r²SCAN gives Ag2InGaO4 (P-3m1) an average frequency weighted by the Ag partial VDOS of 113 cm^-1, an average frequency weighted by the In partial VDOS of 189 cm^-1, an average frequency weighted by the Ga partial VDOS of 204 cm^-1 and an average frequency weighted by the O partial VDOS of 445 cm^-1.
r²SCAN gives DyMoO4F (P2_1/c, #14) an average frequency weighted by the Dy partial VDOS of 135 cm^-1, an average frequency weighted by the Mo partial VDOS of 299 cm^-1, an average frequency weighted by the O partial VDOS of 449 cm^-1 and an average frequency weighted by the F partial VDOS of 287 cm^-1.
r²SCAN gives BaAg2 intermetallic (P6/mmm, #191) an average frequency weighted by the Ba partial VDOS of 72 cm^-1 and an average frequency weighted by the Ag partial VDOS of 82 cm^-1.
r²SCAN predicts that Sr3In11 (Immm) has an average frequency weighted by the Sr partial VDOS of 87 cm^-1 and an average frequency weighted by the In partial VDOS of 85 cm^-1.
r²SCAN predicts that Mg3PdO2(BO3)2 (C2/m, #12) has an average frequency weighted by the Mg partial VDOS of 326 cm^-1, an average frequency weighted by the Pd partial VDOS of 275 cm^-1, an average frequency weighted by the B partial VDOS of 896 cm^-1 and an average frequency weighted by the O partial VDOS of 517 cm^-1.
r2SCAN+rVV10 gives SrCaAgBi intermetallic (F-43m, #216) an average phonon frequency of 89 cm^-1, a Debye temp. (from avg. phonon frequency) of 171 K, a widest phononic band gap of 17 cm^-1, a zero-point vibrational energy of 16.6 meV per atom and a c_v at 298 K of 0.220 J/g·K.
r2SCAN+U gives the bismuth cobalt ruthenium oxide Bi2CoRuO8 (Cmmm, #65) an average phonon frequency of 325 cm^-1, a Debye temp. (from avg. phonon frequency) of 624 K, a widest phononic band gap of 42 cm^-1, a zero-point vibrational energy of 60.5 meV per atom and a c_v at 298 K of 0.337 J/g·K.
r²SCAN predicts that Nb4CoNi intermetallic (I422, #97) has an average frequency weighted by the Nb partial VDOS of 159 cm^-1, an average frequency weighted by the Co partial VDOS of 204 cm^-1 and an average frequency weighted by the Ni partial VDOS of 222 cm^-1.